Calculated properties

r²SCAN+rVV10 gives the TaIr3(110)/KMgH3(110) interface (remark: this method failed a lab check: work of separation) a work of separation of 2.30 J/m².
r²SCAN+rVV10 gives the LaBi(100)/ZrTe(11-20) interface a work of separation of 0.88 J/m², a shortest distance across of 3.12 Å and a contact potential of 0.10 eV.
r²SCAN+rVV10 predicts that the Cd(0001)/TaN(10−10) (tungsten carbide structure) interface has a work of separation of 0.95 J/m², a work of adhesion (at most twice the metal's surface energy) of 0.92 J/m², a contact angle of 0 degrees and a spacing of 2.63 Å.
r²SCAN+rVV10 predicts that the Ba2SnO4(001)/KAuO2(010) interface has a work of separation of 0.41 J/m², a shortest distance across of 2.46 Å and an interface dipole of 0.58 eV.
r²SCAN+rVV10 predicts that Cmcm YGe(001) on Fm-3m AgCl(100) (remark: this method failed a lab check: work of separation) has a work of separation of 1.70 J/m².
r²SCAN+rVV10 predicts that the GaAs(110)/ZnGeAs2(110) interface has a work of separation of 1.68 J/m², a shortest distance across of 2.41 Å and an interface dipole of -0.08 eV.
r²SCAN+rVV10 predicts that the hexagonal MoS2(0001)/Ca5P3O12F(0001) interface has a work of separation of 0.31 J/m², a shortest distance across of 2.99 Å and an interface dipole of 0.09 eV.
r²SCAN+rVV10 predicts that P-3m1 PtSe2(0001) on Pm-3m CuAu3(111) has a work of separation of 0.91 J/m², a shortest distance across of 2.61 Å and a contact potential of -0.22 eV.
r²SCAN+rVV10 predicts that Im-3m W(110) on Fd-3m La2Hf2O7(110) (remark: this method failed a lab check: work of separation) has a work of separation of 1.14 J/m².
r²SCAN+rVV10 gives K(110) on SrO-ended SrTiO3(001) (cubic perovskite structure) (remark: this method failed a lab check: a work of adhesion's change between two substrates) a work of separation of 0.31 J/m², a work of adhesion (at most twice the metal's surface energy) of 0.26 J/m² and a contact angle of 0 degrees.
r²SCAN+rVV10 predicts that the Li3PO4(100)/Cu2HgSiS4(110) interface has a work of separation of 0.31 J/m², a shortest distance across of 2.57 Å and an interface dipole of -0.35 eV.
r²SCAN+rVV10 predicts that the FeNi3(100)/BaTe(100) interface (remark: this method failed a lab check: work of separation) has a work of separation of 1.50 J/m².
r²SCAN+rVV10 gives the tetragonal PbTiO3(100)/ZnSe(110) interface a work of separation of 0.55 J/m², a shortest distance across of 2.00 Å and an interface dipole of -0.50 eV.
r²SCAN+rVV10 predicts that bilayer NbRuTe4 (remark: this method failed a lab check: work of separation) has a work of separation of 0.375 J/m².
r²SCAN+rVV10 gives the HoHg(110)/MnBi(10-10) interface a work of separation of 1.46 J/m², a shortest distance across of 2.92 Å and a contact potential of -0.57 eV.
r²SCAN+rVV10 predicts that the Au(111)/Mo2N(001) (anti-anatase structure) interface has a work of separation of 2.70 J/m², a work of adhesion (at most twice the metal's surface energy) of 2.45 J/m², a contact angle of 0 degrees and a spacing of 2.33 Å.
r²SCAN+rVV10 gives the TiAlN2(001) [rock salt (100)]/Ho2O3(110) interface (remark: this method failed a lab check: work of separation) a work of separation of 1.67 J/m².
When Sn on SiO2 is measured, the work of adhesion is 0.253 J/m² (505 K, liquid metal, in ultrahigh vacuum, sessile drop). r²SCAN+rVV10 predicts that the Sn(100)/SiO2(100) (rutile structure) interface (remark: this method failed a lab check: a work of adhesion's change between two substrates) has a work of separation of 0.27 J/m², a work of adhesion (at most twice the metal's surface energy) of 0.27 J/m² and a contact angle of 124 degrees.
r²SCAN+rVV10 gives the LaTe(100)/MgPSe3(0001) interface (remark: this method failed a lab check: work of separation) a work of separation of 1.15 J/m².
r²SCAN+rVV10 predicts that the tetragonal GeO2(100)/PbSb2O6(10-11) interface has a work of separation of 0.66 J/m², a shortest distance across of 1.87 Å and an interface dipole of 0.39 eV.
r²SCAN+rVV10 gives Fm-3m PbTe(100) on C2/m Al2O3(100) a work of separation of 0.35 J/m², a shortest distance across of 3.35 Å and an interface dipole of -0.01 eV.
r²SCAN+rVV10 predicts that the hexagonal ZnS(10-10) [4H polytype]/KNdS2(0001) interface has a work of separation of 0.16 J/m², a shortest distance across of 3.22 Å and an interface dipole of 0.91 eV.
r²SCAN+rVV10 predicts that Pt3Sn(111) on LiTaO3(10−10) (lithium niobate structure) (remark: this method failed a lab check: a work of adhesion's change between two substrates) has a work of separation of 1.01 J/m², a work of adhesion (at most twice the metal's surface energy) of 1.01 J/m² and a contact angle of 114 degrees.
r²SCAN+rVV10 predicts that the Pd(100)/Bi4Te3(10-11) interface (remark: this method failed a lab check: work of separation) has a work of separation of 2.61 J/m².